{"compound": "a-In-Ga-O (cation ratio In:Ga = 1:5)", "system": "60 Ga atoms, pristine, quenched model 7", "method": "r2SCAN meta-GGA", "remark": "not checked against measurements; a learned potential made the glass", "mean Ga 1s core-level binding-energy shift in the initial-state approximation for the 26 sites bonded to 4 O, with respect to the mean of all Ga sites [eV]": 0.17, "mean Ga 1s core-level binding-energy shift in the initial-state approximation for the 29 sites bonded to 5 O, with respect to the mean of all Ga sites [eV]": -0.12, "mean Ga 1s core-level binding-energy shift in the initial-state approximation for the 5 sites bonded to 6 O, with respect to the mean of all Ga sites [eV]": -0.18}
{"compound": "In₂O₃ (amorphous)", "system": "In atom (bonded to 6 O; to 5 O without the defect; 2.57 Å from the defect) at interstitial H (charge -1; as a hydroxyl; nearest metals In at 2.4 Å, In at 2.6 Å, In at 2.6 Å, In at 2.9 Å and In at 2.9 Å)", "method": "LAK on r2SCAN geometries", "remark": "such values missed their lab check, which had only other elements; a learned potential made the glass; it may ionize in a larger cell; metals trap two of the electrons, and in HSE06 such forms are almost never as stable as charge +1; includes a lasting rearrangement of the glass", "¹¹⁵In NQCC (C_Q) [MHz]": -136}
{"compound": "HCHO* → HCO* + H* on acac-precovered Ir(111) (3.1 acac/nm²)", "system": "1.61 nm² cell, acac: acetylacetonate", "method": "RPBE//rev-vdW-DF2", "remark": "the layer rearranges into a higher form than its reference, and a lower one may exist; the layer has a lower arrangement that the search missed; the search may have missed a lower arrangement of the layer; the saddle is mainly another motion than the bond's breaking; the reactant is unbound in this method, so this means little", "reaction barrier measured from the adsorbed reactant [eV]": 0.10}
{"compound": "W", "space_group": "Pm-3n", "system": "He trapped at a vacancy, the lowest of the inequivalent W sites, He next to 14 W, including the vacancy's formation, He taken from He gas", "method": "r2SCAN+rVV10 on rescaled r2SCAN geometries", "remark": "not checked against measurements", "solution energy without ZPE correction [eV]": 5.66, "zero-point-corrected dissolution energy (zero-point term from r²SCAN) [eV]": 5.74}
{"compound": "reaction Ni(acac)2* → Ni(CH3C(O)CHC(CH2)O)(acac)* + H* on Ni/Si-terminated NiSi(010) (axes b < a < c)", "system": "acac: acetylacetonate", "method": "r2SCAN+rVV10//rev-vdW-DF2", "remark": "this method puts whole depositions too far uphill", "reaction energy for separately adsorbed reactants and products [eV]": -0.70}
{"compound": "tetragonal SrTiO3", "space_group": "I4/mcm", "system": "Os on Ti's site, charge +1, spin 3/2, about C1 symmetry, nucleus: O with 2 Ti at 1.88 to 2.03 Å and 2 Sr at 2.68 to 2.70 Å, 4.27 Å from the atom with the most spin, mean of 2 alike", "method": "HSE06 hybrid DFT", "remark": "some of the distortion may be the host's own", "smallest-magnitude principal value of the ¹⁷O hyperfine tensor [MHz]": 0.07, "oxygen-17 hyperfine interaction tensor eigenvalue with the middle absolute value [MHz]": 0.08, "principal component of A(¹⁷O) with the largest absolute value [MHz]": -1.11, "core correction A_1c to the ¹⁷O Fermi-contact hyperfine coupling [MHz]": 0.22}
{"compound": "GaN", "space_group": "P63mc", "system": "ordered alloy with Ge on 1 of 8 Ga sites, wurtzite structure, neutral Ga7GeN8 cell of symmetry P3m1, in tension along [0001], other stresses relaxed", "method": "r2SCAN meta-GGA", "remark": "run without spin, though a magnetic state lies lower at the highest stress", "volume strain ε_V in tension at ε = 1% [%]": 0.5, "volume strain ε_V in tension at ε = 2.5% [%]": 1.3, "volume strain ε_V in tension at ε = 5% [%]": 2.8, "volume strain ε_V in tension at ε = 7.5% [%]": 4.4, "volume strain ε_V in tension at ε = 10% [%]": 6.1, "volume strain ε_V in tension at ε = 11.2% [%]": 7.0}
{"compound": "4H-SiC", "space_group": "P6₃mc, No. 186", "system": "Mg substituting for Si adjacent to B substituting for C (Mg_Si–B_C), 4H polytype, charge 0, spin 1/2, on the hexagonal site of Si and the quasi-cubic site of C, about C1 symmetry, nucleus: B with 3 Si at 1.93 Å and 1 Mg at 2.29 Å, part of the defect, 3.6 Å from the atom with the most spin", "method": "HSE06 hybrid DFT", "remark": "this charge is never the stable one; in a test radical the isotropic part was over 25% off the all-electron value", "isotropic hyperfine parameter a for ¹¹B [MHz]": -3.53, "dipolar hyperfine coupling T of ¹¹B (A∥ = a_iso + 2T) [MHz]": 2.18}
{"compound": "hydroxylated anatase TiO2(001), with 4.7 terminal OH per nm²", "system": "intact adsorbed pyridine, coverage 0.78 per nm²", "method": "r2SCAN on r2SCAN+rVV10 geometries", "remark": "the real surface's full reconstruction is left out", "vacuum-level shift upon adsorption (vs. the adsorbate-free surface) [eV]": -0.87}
{"compound": "monoclinic ZrO2", "space_group": "P21/c", "system": "C on O's site next to Sc on Zr's site, charge +1, spin 1, on the O site with 3 Zr at a mean 2.09 Å, about C1 symmetry, nucleus: Zr with 6 O at 2.04 to 2.33 Å and 1 C at 2.46 Å, 2.46 Å from the atom with the most spin", "method": "PBEsol on HSE06 geometries", "atomic spin population (Voronoi partitioning) [electrons]": 0.098}
{"compound": "HfCl₃F + HF → HfCl₂F₂ + HCl (gas-phase protonolysis)", "method": "ωB97M-V//ωB97X-D3(BJ)", "remark": "this method missed its lab check on activation energies", "singlet TS enthalpy relative to isolated reactants (T = 298 K) [kJ mol⁻¹]": -8.4}
{"compound": "pristine Co(0001) surface", "system": "reaction Me* + H* → CH4 (ligand's removal by adsorbed hydrogen; following CH4 → Me* + H*), 0.84 nm² supercell", "method": "transition-state theory on r2SCAN+rVV10", "remark": "not checked against measurements; a higher saddle may lie on the way", "log10 of k in 1/s for the activated step at a temperature of 100 °C": -2.8, "log10 of k in 1/s for the activated step at a temperature of 200 °C": 0.7, "log10 of k in 1/s for the activated step at a temperature of 300 °C": 3.0, "log10 of k in 1/s for the activated step at a temperature of 400 °C": 4.7}
{"compound": "heavily doped InSb (F-43m) with 3.12% substitution of Sb by C ([C] = 4.5×10²⁰ cm⁻³)", "system": "neutral dopants in a periodic supercell, lattice constants fixed at the undoped r2SCAN+rVV10 values, without SOC", "method": "LAK on r2SCAN geometries", "remark": "not checked against measurements", "depth of the Fermi level below the VBM (pristine host, same hole density, compensating jellium) [eV]": 0.198}
{"compound": "rutile GeO₂", "system": "F substituting for O adjacent to As substituting for Ge (F_O–As_Ge), charge +1, spin 1/2, about Cs symmetry, nucleus: O with 1 As at 1.78 Å and 2 Ge at 1.93 to 1.95 Å, 1.78 Å from the atom with the most spin", "method": "HSE06 hybrid DFT", "remark": "this charge is never the stable one", "net p-electron spin within the atom's projector augmented-wave sphere [electrons]": 0.023}
{"compound": "(100)-oriented LiF surface", "system": "ligand transfer F* + Al(C2H5)3 → C2H5* + AlF(C2H5)2, which hands C2H5 to a top Li atom (originally bonded to 5 F), 1.18 nm² supercell", "method": "HSE06-D3(BJ)//r2SCAN+rVV10", "remark": "not checked against measurements", "reactant adsorption energy before reaction (negative means binding) [eV]": -1.51, "ΔE (separated reactants → separated products) [eV]": 1.50, "ΔE from separated reactants to adsorbed products, prior to desorption [eV]": 0.53, "product desorption energy [eV]": 0.97}
{"compound": "ZnO", "system": "Al substituting for Zn adjacent to Ag substituting for Zn (Al_Zn–Ag_Zn), charge +1, spin 1/2, about C1 symmetry, nucleus: O with 3 Zn at 1.94 to 1.99 Å and 1 Ag at 2.13 Å, 2.13 Å from the atom with the most spin", "method": "HSE06 hybrid DFT", "net p-electron spin within the atom's projector augmented-wave sphere [electrons]": 0.085}
{"compound": "a shorted capacitor of tetragonal (P4mm) KNbO3 (001) between Ir-ended IrAl(001) electrodes", "system": "16 cation planes thick, ending in NbO2 below and KO above, CsCl-type IrAl strained to fit the film, abrupt single-domain model, polarized toward the top interface, reached by spontaneous reversal from the opposite polarity, planes counted from the interface that the polarization points away from", "method": "r2SCAN+rVV10", "remark": "not checked against measurements; the electrode is strained by up to 6.1%", "average Bader charge of the cations in cation plane 13 [e]": 2.85, "average Bader charge of the cations in cation plane 14 [e]": 0.83, "average Bader charge of the cations in cation plane 15 [e]": 2.79, "average Bader charge of the cations in cation plane 16 [e]": 0.78}
{"compound": "zero-bias junction of FE Hf₀.₅Zr₀.₅O₂(001) (Pca2_1) with Ta-terminated TaN(111) on both sides", "system": "8 cation layers thick, ordered alloy, rock-salt TaN strained to match the film, abrupt interfaces, single domain, polarization referenced to cubic fluorite, 1/2 extra N per outermost cation at the top interface, polarization pointing away from that interface", "method": "r2SCAN+rVV10", "remark": "not checked against measurements; an electrode reconstructed", "P_z(mid-film structure) − P_z(cubic fluorite) at zero field [μC/cm²]": 61.2, "D (mid-film) [μC/cm²]": 63.3, "perpendicular strain ε_⊥ at the centre of the film, measured from bulk with the same in-plane lattice [%]": -0.4}
{"compound": "a-In-Ga-O (cation ratio In:Ga = 2:1)", "system": "Ga atom (bonded to 5 O; 3.49 Å from the defect) at an O vacancy holding one H (charge +1; as H on metal; the missing O was bonded to 2 In and 1 Ga; nearest metals Ga at 1.9 Å, In at 2.3 Å, In at 2.6 Å, In at 3.2 Å and In at 3.4 Å)", "method": "LAK on r2SCAN geometries", "remark": "such values missed their lab check; a learned potential made the glass", "⁷¹Ga C_Q [MHz]": -9.8}
{"compound": "hexagonal Hf", "space_group": "P6₃/mmc, No. 194", "system": "Cu on Hf's site at the I2 stacking fault on (0001)", "method": "PBEsol on r2SCAN geometries", "remark": "not checked against measurements", "E_seg at the site nearest the fault plane, negative for binding [eV]": -0.104, "segregation energy at the lowest-energy site near the fault (negative = bound) [eV]": -0.142}
{"compound": "cubic AlRu", "space_group": "Pm3̄m, No. 221", "system": "S on Al's site near Al on Ru's site", "method": "r2SCAN meta-GGA", "distance of the S defect from the nearest ideal Al lattice position [Å]": 0.26}
{"compound": "hexagonal BN", "space_group": "P6₃mc, No. 186", "system": "wurtzite, (101̄0)[1̄21̄0] shear, all other stress components relaxed", "method": "r2SCAN meta-GGA", "remark": "not checked against measurements", "shear strain (engineering) at peak stress [%]": 22.8}
{"compound": "amorphous InGaZnO₄ surface with 6.9 OH groups per nm²", "system": "band of the antisymmetric N-C stretch of CH3 bonded to N (mixed with the rock of CH3 bonded to N; one mode per cell) at the reacting site before the step O-H* + O-SiMe2(NMe2)* → (O)2SiMe2* + HNMe2 (earlier: SiMe2(NMe2)2 binds at O-H and loses NMe2 as HNMe2), 1.2 nm² surface cell", "method": "DFT (PBEsol)", "remark": "one small patch, and a learned potential made the glass", "⟨d⟩ of the stretching bonds [Å]": 1.465}
{"compound": "amorphous SiO2 with 4.1 F per nm²", "system": "etch step (*O)SiF3 + Cl2(g) → *OCl + SiClF3(g) (Cl2 breaking the last Si-O back bond; once the site has reacted with 2 HF), at a site where one Si atom starts bonded to F at 1.56, F at 1.57, F at 1.57, O at 1.60 Å, 1.45 nm² cell", "method": "transition-state theory on ωB97M-V//r2SCAN+rVV10 with a CCSD(T) cluster correction", "remark": "r2SCAN+rVV10 missed its lab check on barriers; a lower path may exist; one patch of a glass that a learned potential made; one site of one small amorphous model; the surface is metastable, as it has a lower form", "log10 r (r in s⁻¹ per free site) from the gas phase at 1 Torr, 25 °C": -55.6, "log10 r (r in s⁻¹ per free site) from the gas phase at 1 Torr, 250 °C": -31.0, "log10 r (r in s⁻¹ per free site) from the gas phase at 1 Torr, 600 °C": -17.8, "log10 of the surface reaction rate constant in s⁻¹ at 25 °C, from the adsorbed state": -49.4, "log10 of the surface reaction rate constant in s⁻¹ at 250 °C, from the adsorbed state": -23.5}
{"compound": "*Ta(CH₃O)₄(NH₂) → *Ta(CH₃OH)(CH₃O)₃(NH) on ε-TaN(101̄1) (N-terminated)", "method": "harmonic transition-state theory on RPBE//rev-vdW-DF2", "log10(k_−1/s⁻¹), reverse step, T = 300 °C": 7.5}
{"compound": "the reaction TiCl4* → TiCl3* + Cl* on Si-terminated C54-TiSi2(111) precovered with 3.7 N(CH3)2 per nm²", "system": "1.36 nm² cell", "method": "RPBE//rev-vdW-DF2", "remark": "the surface itself rearranges; the layer rearranges into a higher form than its reference, and a lower one may exist", "reaction barrier measured from the adsorbed reactant [eV]": 2.70, "apparent activation barrier, referenced to the gas-phase reactant [eV]": 2.66}
{"compound": "gas-phase dissociative electron attachment e⁻ + SbH2(OtBu) → SbH2⁻ + OtBu", "method": "ωB97M-V//ωB97X-D3(BJ)", "remark": "not checked against measurements", "thermochemical threshold at 0 K [eV]": 1.38}
{"compound": "amorphous phase of LaAlO₃", "system": "reaction Al-O + H2 → Al-H + H-O of one molecule with one Al-O bond, attack at Al with 5 O nearest neighbors, breaking a typical 1.81 Å bond to O, which has 2 Al and 1 La neighbors and bond angles of 114° and 125° with that bond", "method": "transition-state theory on r2SCAN+rVV10", "remark": "not checked against measurements; a learned potential made the glass; other bonds change too; the search is unsure in glasses with a metal; includes the molecule's move from another atom, where it may react more easily; the attacked bond doesn't fully break; no tunnelling or back reaction", "base-10 logarithm of the unimolecular rate constant in s⁻¹ for reaction of the pre-reactive complex at 400 °C": 1.7, "base-10 logarithm of the unimolecular rate constant in s⁻¹ for reaction of the pre-reactive complex at 900 °C": 6.5}
{"compound": "reaction Co(Me-amd)2* + H* → Co(Me-amd)* + HMe-amd* on Co/Si-terminated CoSi2(110)", "system": "HMe-amd: N,N'-dimethylacetamidine, Me-amd: N,N'-dimethylacetamidinate", "method": "rev-vdW-DF2", "remark": "the saddle is only one stage's, and another may be higher; DFT didn't follow the whole path", "d(Co–N) at the transition state for the bond being cleaved [Å]": 1.92, "length of the forming N-H bond in the transition state [Å]": 1.41, "ν‡ (magnitude of the imaginary frequency, fixed slab) [cm^-1]": 1063, "net QTAIM charge on the adsorbate in the transition state [e]": -1.34, "zero-point energy correction to the forward activation energy [eV]": -0.04}
{"compound": "gaseous Ta(OMe)3", "system": "name: trimethoxotantalum", "method": "binary-encounter-Bethe (BEB) theory on G0W0 levels//ωB97X-D3(BJ)", "remark": "not checked against measurements", "Maxwell-averaged electron ionisation rate coefficient ⟨σv⟩ at T_e = 2 eV [m³/s]": 3.1e-15, "Maxwell-averaged electron ionisation rate coefficient ⟨σv⟩ at T_e = 3 eV [m³/s]": 1.2e-14, "Maxwell-averaged electron ionisation rate coefficient ⟨σv⟩ at T_e = 5 eV [m³/s]": 4.6e-14, "Maxwell-averaged electron ionisation rate coefficient ⟨σv⟩ at T_e = 10 eV [m³/s]": 1.8e-13}
{"compound": "Mo", "space_group": "Im-3m", "system": "C-O pair (interstitial C and interstitial O), 108-site supercell, 2.64 Å apart, sharing 2 host neighbours, C beside 6 Mo, O beside 4 Mo", "method": "r2SCAN meta-GGA", "remark": "not checked against measurements; the interaction reaches far, so further shells and periodic images may matter", "binding energy (positive for attraction) [eV]": 0.393}
{"compound": "a-Ga-Zn-O (cation ratio Ga:Zn = 1:2)", "system": "O atom (bonded to 2 Ga and 1 Zn; 1.87 Å from the defect) at interstitial H (charge -1; as a hydroxyl; nearest metals Ga at 2.3 Å, Zn at 2.4 Å, Ga at 2.6 Å, Ga at 2.7 Å and Zn at 2.8 Å)", "method": "HSE06 on r2SCAN geometries", "remark": "such values missed their lab check; a learned potential made the glass; it may ionize in a larger cell; metals trap two of the electrons, and in HSE06 such forms are almost never as stable as charge +1", "¹⁷O NMR quadrupolar coupling parameter C_Q [MHz]": 5.71}